Calculations on an O atom (bonded to 1 In and 2 Zn; 3.17 Å from the defect) at interstitial H (charge +1; as a hydroxyl; nearest metals Zn at 2.4 Å, In at 2.6 Å, Zn at 2.6 Å, Zn at 2.8 Å and In at 2.9 Å) in reduced-density amorphous InGaZnO4 (ρ = 5.24 g cm⁻³) with r2SCAN meta-GGA (remark: not checked against measurements; a learned potential made the glass; without the cell's charged background, about 0.2 eV higher per unit of positive charge; with the core hole its sign may differ) yield an initial-state contribution to the O 1s binding energy shift from the average over O atoms in the defect-free film of -0.49 eV and an initial-state oxygen 1s core-electron binding energy minus that of the same atom without the defect of 0.10 eV.
Calculations on an O atom (bonded to 4 In; 3.82 Å from the defect) at interstitial H (charge -1; as a hydroxyl; nearest metals In at 2.7 Å, In at 2.8 Å, In at 2.8 Å, Ga at 2.9 Å and Zn at 3.3 Å) in amorphous In-Ga-Zn-O (In:Ga:Zn = 3:1:2) with r2SCAN meta-GGA (remark: not checked against measurements; a learned potential made the glass; it may ionize in a larger cell; metals trap two of the electrons, and in HSE06 such forms are almost never as stable as charge +1; without the cell's charged background, about 0.2 eV higher per unit of positive charge; with the core hole its sign may differ) yield an initial-state contribution to the O 1s binding energy shift from the average over O atoms in the defect-free film of -0.28 eV and an initial-state oxygen 1s core-electron binding energy minus that of the same atom without the defect of 0.02 eV.
With r2SCAN meta-GGA, we obtain for an O atom (bonded to 3 In; 2.67 Å from the defect) at interstitial H (charge -1; as H on metal; nearest metals In at 1.9 Å, In at 2.0 Å, In at 2.2 Å, In at 3.2 Å and Zn at 3.3 Å) in amorphous oxide of In and Zn in the atomic ratio 5:1 (remark: not checked against measurements; a learned potential made the glass; usually not the lowest form at this charge; without the cell's charged background, about 0.2 eV higher per unit of positive charge; with the core hole its sign may differ) an initial-state contribution to the O 1s binding energy shift from the average over O atoms in the defect-free film of -0.15 eV and an initial-state oxygen 1s core-electron binding energy minus that of the same atom without the defect of -0.19 eV.
Calculations on an O atom (bonded to 2 In, 1 Ga and 1 Zn; 3.23 Å from the defect) at interstitial H (charge -1; as a hydroxyl; nearest metals In at 2.5 Å, In at 2.7 Å, Ga at 2.8 Å, In at 2.8 Å and In at 2.9 Å) in amorphous In-Ga-Zn oxide (In:Ga:Zn = 2:2:1) with r2SCAN meta-GGA (remark: not checked against measurements; a learned potential made the glass; metals trap two of the electrons, and in HSE06 such forms are almost never as stable as charge +1; without the cell's charged background, about 0.2 eV higher per unit of positive charge; with the core hole its sign may differ) yield an initial-state contribution to the O 1s binding energy shift from the average over O atoms in the defect-free film of 1.10 eV and an initial-state oxygen 1s core-electron binding energy minus that of the same atom without the defect of 0.28 eV.
Calculations on an O atom (bonded to 3 In; 3.03 Å from the defect) at an O vacancy (charge +2; the missing O was bonded to 2 In and 1 Zn; nearest metals In at 2.1 Å, In at 2.4 Å, Zn at 2.7 Å, Ga at 3.1 Å and Zn at 3.4 Å) in amorphous In-Ga-Zn-O (In:Ga:Zn = 2:1:2) with r2SCAN meta-GGA (remark: not checked against measurements; a learned potential made the glass; without the cell's charged background, about 0.2 eV higher per unit of positive charge; with the core hole its sign may differ) yield an initial-state contribution to the O 1s binding energy shift from the average over O atoms in the defect-free film of 0.12 eV and an initial-state oxygen 1s core-electron binding energy minus that of the same atom without the defect of 0.50 eV.
Calculations on an O atom (bonded to 3 Ga; 2.68 Å from the defect) at interstitial H (charge +1; as a hydroxyl; nearest metals Ga at 2.4 Å, Ga at 2.5 Å, Ga at 2.7 Å, Ga at 3.1 Å and Ga at 3.3 Å) in amorphous Ga2O3 with r2SCAN meta-GGA (remark: not checked against measurements; a learned potential made the glass; includes a lasting rearrangement of the glass; without the cell's charged background, about 0.2 eV higher per unit of positive charge; with the core hole its sign may differ) yield an initial-state contribution to the O 1s binding energy shift from the average over O atoms in the defect-free film of -0.24 eV and an initial-state oxygen 1s core-electron binding energy minus that of the same atom without the defect of -0.11 eV.
With r2SCAN meta-GGA, we obtain for an O atom (bonded to 1 In and 2 Ga; 3.63 Å from the defect) at an O vacancy (charge +2; the missing O was bonded to 1 In, 1 Ga and 1 Zn; nearest metals Zn at 2.1 Å, Ga at 2.7 Å, In at 2.9 Å, Zn at 3.4 Å and Ga at 3.5 Å) in amorphous In-Ga-Zn oxide (In:Ga:Zn = 1:2:1) (remark: not checked against measurements; a learned potential made the glass; includes a lasting rearrangement of the glass; without the cell's charged background, about 0.2 eV higher per unit of positive charge; with the core hole its sign may differ) an initial-state contribution to the O 1s binding energy shift from the average over O atoms in the defect-free film of -0.16 eV and an initial-state oxygen 1s core-electron binding energy minus that of the same atom without the defect of -0.23 eV.
Calculations on an O atom (bonded to 2 In and 1 Ga; 3.88 Å from the defect) at an O vacancy (charge 0; the missing O was bonded to 1 In, 1 Ga and 1 Zn; nearest metals Ga at 1.5 Å, Zn at 1.7 Å, In at 2.4 Å, Zn at 3.2 Å and In at 3.7 Å) in amorphous In-Ga-Zn-O (In:Ga:Zn = 5:1:6) with r2SCAN meta-GGA (remark: not checked against measurements; a learned potential made the glass; with the core hole its sign may differ) yield an initial-state contribution to the O 1s binding energy shift from the average over O atoms in the defect-free film of 0.10 eV and an initial-state oxygen 1s core-electron binding energy minus that of the same atom without the defect of -0.15 eV.
With r2SCAN meta-GGA, we obtain for an O atom (bonded to 3 Ga; 2.54 Å from the defect) at an O vacancy (charge +2; the missing O was bonded to 2 In and 1 Ga; nearest metals In at 2.2 Å, In at 2.2 Å, Ga at 2.3 Å, Ga at 3.5 Å and Ga at 3.5 Å) in amorphous In-Ga oxide (In:Ga = 1:1) (remark: not checked against measurements; a learned potential made the glass; without the cell's charged background, about 0.2 eV higher per unit of positive charge; with the core hole its sign may differ) an initial-state contribution to the O 1s binding energy shift from the average over O atoms in the defect-free film of 1.14 eV and an initial-state oxygen 1s core-electron binding energy minus that of the same atom without the defect of 0.67 eV.
Calculations on an O atom (bonded to 3 In; to 4 In without the defect; 3.80 Å from the defect) at an O vacancy (charge +2; the missing O was bonded to 3 In; nearest metals In at 2.3 Å, In at 2.3 Å, In at 2.5 Å, In at 3.1 Å and In at 3.2 Å) in amorphous In-Ga-Zn oxide (In:Ga:Zn = 10:1:1) with r2SCAN meta-GGA (remark: not checked against measurements; a learned potential made the glass; without the cell's charged background, about 0.2 eV higher per unit of positive charge; with the core hole its sign may differ) yield an initial-state contribution to the O 1s binding energy shift from the average over O atoms in the defect-free film of -0.14 eV and an initial-state oxygen 1s core-electron binding energy minus that of the same atom without the defect of -0.19 eV.
Calculations on an O atom (bonded to 2 Ga and 1 Zn; 3.00 Å from the defect) at interstitial H (charge -1; as H on metal; nearest metals In at 1.8 Å, Zn at 2.2 Å, Zn at 2.9 Å, Zn at 2.9 Å and Ga at 3.1 Å) in amorphous In-Ga-Zn-O (In:Ga:Zn = 1:3:2) with r2SCAN meta-GGA (remark: not checked against measurements; a learned potential made the glass; usually not the lowest form at this charge; includes a lasting rearrangement of the glass; without the cell's charged background, about 0.2 eV higher per unit of positive charge; with the core hole its sign may differ) yield an initial-state contribution to the O 1s binding energy shift from the average over O atoms in the defect-free film of 0.49 eV and an initial-state oxygen 1s core-electron binding energy minus that of the same atom without the defect of -0.16 eV.
Calculations on an O atom (bonded to 2 In and 1 Ga; 3.83 Å from the defect) at interstitial H (charge -1; as H on metal; nearest metals Ga at 1.8 Å, In at 1.9 Å, In at 2.7 Å, Ga at 2.9 Å and Ga at 3.4 Å) in amorphous oxide of In and Ga in the atomic ratio 1:2 with r2SCAN meta-GGA (remark: not checked against measurements; a learned potential made the glass; usually not the lowest form at this charge; without the cell's charged background, about 0.2 eV higher per unit of positive charge; with the core hole its sign may differ) yield an initial-state contribution to the O 1s binding energy shift from the average over O atoms in the defect-free film of 0.09 eV and an initial-state oxygen 1s core-electron binding energy minus that of the same atom without the defect of -0.03 eV.